Calculated properties

r2SCAN+rVV10 gives Cu2HgSnTe4 in #121 an elastic constant (C11) of 68.2 GPa, an elastic constant (C12) of 43.0 GPa, an elastic constant (C13) of 43.9 GPa, an elastic constant (C33) of 68.8 GPa, an elastic constant (C44) of 28.2 GPa and an elastic constant (C66) of 28.0 GPa. r2SCAN meta-GGA predicts that Bi3AsO7 in P-1 has an electrons per atom (filled shells, As 4p) of 1.2, a band centre from the valence band top (filled shells, As 4p) of -5.84 eV, an electrons per atom (filled shells, O 2p) of 5.0 and a band centre from the valence band top (filled shells, O 2p) of -2.94 eV. r2SCAN meta-GGA predicts that CeAgSi2 in Cmcm has an electrons per atom (filled shells, Ce 5d) of 2.4, a band centre from the Fermi level (filled shells, Ce 5d) of -2.70 eV, an electrons per atom (filled shells, Ce 4f) of 1.1, a band centre from the Fermi level (filled shells, Ce 4f) of -0.47 eV, an electrons per atom (filled shells, Ag 4d) of 9.7 and a band centre from the Fermi level (filled shells, Ag 4d) of -5.69 eV. r2SCAN meta-GGA predicts that Sc6GeSb2Te3 in #12 has an electrons per atom (filled shells, Sc 3d) of 1.8, a band centre from the Fermi level (filled shells, Sc 3d) of -2.69 eV, an electrons per atom (filled shells, Ge 4s) of 1.5, a band centre from the Fermi level (filled shells, Ge 4s) of -8.67 eV, an electrons per atom (filled shells, Ge 4p) of 3.5 and a band centre from the Fermi level (filled shells, Ge 4p) of -2.22 eV. r2SCAN shifted to the HSE06 gap predicts that KPuMo2O8 in #164 has a calculated onset above band gap of 0.15 eV, an onset of direct absorption at 10 per μm of 2.97 eV, a direct absorption at 589 nm of 0.00 per μm and an efficiency of an ideal solar cell 0.5 μm thick by direct absorption of 8.2 %. r2SCAN meta-GGA gives ZnGa2Bi2 in #127 a field gradient Vzz (Zn) of 7.90 ×10²¹ V/m², a field gradient's asymmetry (Zn) of 0.00, a quadrupole coupling size (Zn) of 23.3 MHz, a highest NQR line (Zn) of 6.99 MHz, a field gradient Vzz (Ga) of 3.91 ×10²¹ V/m² and a field gradient's asymmetry (Ga) of 0.56. r2SCAN meta-GGA gives Y5CuAg4 in #123 an elastic constant (C11) of 109 GPa, an elastic constant (C12) of 53.8 GPa, an elastic constant (C13) of 54.6 GPa, an elastic constant (C33) of 109 GPa, an elastic constant (C44) of 34.5 GPa and an elastic constant (C66) of 34.4 GPa. HSE06 hybrid DFT predicts that Ba2AgAuSb2 in #187 has a calculated band gap of 0.00 eV.